Within DFT (r2SCAN), RuBeSi (space group Fdd2) (temperature: 300) is found to have a c-axis lattice thermal conductivity at 300 K from the Boltzmann transport equation with r2SCAN of 20.67 W m-1 K-1 and a κ_L(isotopically pure)/κ_L(natural) − 1 (r2SCAN, 300 K) of 6.5 %.
tetragonal O₆Sn₂Zr (100) (space group P4₂/mnm, tetragonal) was studied in DFT (r2SCAN), where its surface energy per unit area equals 1.40 J/m2.